Calculated properties

anatase TiO2 (I41/amd), N on O's site, net spin 0 μB at charge +7 and 1 μB at charge +6 | hybrid DFT (HSE06) (remark: it has rearranged away from the named sites; the same atoms are lower as another defect; one charge is never the lowest (negative U); an unsure charge correction; one vibration describes it poorly; the host also self-traps holes; from an extrapolated curve; such barriers missed their lab check, and real ones can be far lower) | Eb (Marcus), hole capture, q = +6: 0.00 eV
zinc-blende GaAs (F-43m), Si on As's site next to a vacancy of Ga, net spin 0 μB at charge -2 and 1 μB at charge -3 | HISS (remark: the pair isn't bound at some charges; other motions may carry the capture; such barriers missed their lab check, and real ones can be far lower) | Eb (Marcus), hole capture, q = -3: 1.71 eV
h-boron nitride, N_B, spin magnetic moments of 1 and 0 μB in charge states +1 and 0, respectively | HISS (remark: other motions may carry the capture; such barriers missed their lab check, and real ones can be far lower) | nonradiative electron capture barrier in the Marcus approximation, charge state +1 before capture: 2.03 eV
monoclinic ZrO2 (P21/c), Ni on Zr's site, net spin 2 μB at charge -2 and 1 μB at charge -3 | hybrid DFT (HSE06) (remark: the carrier changes its orbital on the way; one vibration describes it poorly; the host also self-traps holes; from an extrapolated curve; such barriers missed their lab check, and real ones can be far lower) | Eb (Marcus), hole capture, q = -3: 2.19 eV
quartz (silicon dioxide) (No. 154), Zr_Si-V_Si pair, spin magnetic moments of 1 and 0 μB in charge states +1 and 0, respectively | DD-r²SCAN (remark: such barriers missed their lab check, and real ones can be far lower) | Eb (Marcus), hole capture, q = 0: 0.08 eV
4H-carborundum, V_Si-O_i pair, hexagonal Si site, spin moment 1 μB in charge state +1 and 0 μB in charge state 0 | hybrid DFT (HSE06) (remark: the same atoms are lower as another defect; the spin is unsure; may be a broken-symmetry spin state; the carrier changes its orbital on the way; such barriers missed their lab check, and real ones can be far lower) | nonradiative electron capture barrier in the Marcus approximation, charge state +1 before capture: 0.89 eV | classical hole capture barrier at charge 0 from the configuration coordinate diagram: 0.07 eV | Eb (Marcus), hole capture, q = 0: 0.00 eV
gallium(III) nitride (GaN), Zn_Ga-V_N pair, spin magnetic moments of 0 and 1 μB in charge states +2 and +1, respectively | DD-r²SCAN (remark: one charge is never the lowest (negative U); such barriers missed their lab check, and real ones can be far lower) | nonradiative electron capture barrier in the Marcus approximation, charge state +2 before capture: 0.64 eV | classical hole capture barrier at charge +1 from the configuration coordinate diagram: 0.03 eV | Eb (Marcus), hole capture, q = +1: 0.02 eV
bixbyite yttrium(III) oxide, Sb_Y, 6-fold O-coordinated Y site, mean distance 2.28 Å, total magnetic moment 1 μB for q = -1 and 0 μB for q = -2 | DFT (r2SCAN) (remark: one charge is never the lowest (negative U); the host also self-traps holes; such barriers missed their lab check, and real ones can be far lower) | Eb (Marcus), hole capture, q = -2: 1.41 eV